At the BEEF-vdW, on RPBE's structures level, the (4-3-11) surface plane of gold arsenide (Au12As) in R-3 (slab: large) shows a BEEF-vdW adsorption energy of HCOO of -0.27 eV. At the BEEF-vdW, on RPBE's structures level, the (001) surface of CsAg2Te2 in I4/mmm (slab: large) (remark: relaxed again to a volume 10% larger than its try's) shows a BEEF-vdW adsorption energy of HCOO of -0.78 eV.